FeCoPt4Ni2 (100) (I4/mmm), 9.5 Å thick film by MACE-MPA-0 (machine-learned potential) → γ_surf 2.05 J/m^2